First-principles data

crystal & symmetry & system & method & remark & E_vac − E_F [eV] & lab value \\
\hline
rock-salt GeC & - & (0 0 1)-oriented surface, 4.3 Å thick layer & revPBE & - & 4.45 & - \\
B27 TiSi & - & (1 0 0)-oriented surface, 13.1 Å thick layer & DFT-PBE & - & 2.95 & - \\
HfTiN2 & P4/mmm & (110) surface, 6.6 Å film & DFT-PBE & - & 2.47 & - \\
AlCu & - & (11-20) film, about 8 Å thick ({110} on the underlying cubic axes), with Ag for the outermost Cu & DFT-PBE & - & 4.45 & - \\
RhPb2 & I4/mcm & (101) surface, 6.7 Å film & DFT-PBEsol & - & 4.03 & - \\
TlNa & - & (001) film, about 8 Å thick, with silver in place of the outermost sodium & revPBE+D3(BJ) & - & 3.68 & - \\
Al3Li & - & (100) film, about 10 Å thick, with lead in place of the outermost aluminum & DFT (LDA) & - & 3.89 & - \\
RuMoN2 & #194 & (11-20)-oriented surface, 4.3 Å thick layer & DFT-PBEsol & - & 4.38 & - \\
rock-salt HfN & Fm-3m & (001) surface, 13.5 Å film & PBEsol+SOC & doubtful & 2.36 & HfN (Fm-3m): work function 3.7 eV \\
Pb3Sn & - & (0001) film, about 11 Å thick, with Cu for the outermost Pb & DFT-r2SCAN & - & 4.55 & - \\
TiGeSi & F222 & (110) surface, 6.4 Å film & DFT-PBE & - & 4.61 & - \\
rock-salt LaTe & - & (0 0 1)-oriented surface, 6.4 Å thick layer & revPBE+D3(BJ) & - & 3.28 & - \\